Computed values

## ordered In<sub>0.375</sub>Ga<sub>0.25</sub>Al<sub>0.375</sub>P [Pm, monoclinic]
PBEsol results
bulk modulus: 78 GPa